Compound, Case, Theory, Remark, Result
(2×1)-reconstructed Si(100) carrying one H on every dimer atom, "etch step (*Si)2(*SiH)SiF + HCl(g) → (*Si)(*SiH)SiClF + *SiH (HCl breaking the Si-Si back bond), 1.18 nm² cell", ωB97M-V//r2SCAN+rVV10 with a CCSD(T) cluster correction, not checked against measurements, adsorption energy before reaction (negative if bound) -0.28 eV; reaction energy (from the separated reactants to the product) -0.39 eV
α-cristobalite SiO2(101) with 4.9 single silanols per nm², "reaction Hf-O-H* + AlMe3 → Hf-O-AlMe2* + CH4 (next cycle's ligand exchange; following O-H* + HfCl4 → O-HfCl3* + HCl and then O-HfCl3* + H2O → O-HfCl2(OH)* + HCl and then O-HfCl2(OH)* + H2O → O-HfCl(OH)2* + HCl and then O-HfCl(OH)2* + H2O → O-Hf(OH)3* + HCl; the grafted Hf is bonded to one O and one OH of the surface), 1.63 nm² cell", rev-vdW-DF2//r2SCAN+rVV10, not checked against measurements, "adsorption energy before reaction (negative if bound) -1.34 eV; reaction energy (from the separated reactants to the separated products) -2.08 eV; reaction energy (from the separated reactants to the separated products, at the best site found) -2.35 eV; reaction energy (from the separated reactants to the adsorbed products, before desorption) -2.17 eV; desorption energy of the gaseous product 0.09 eV"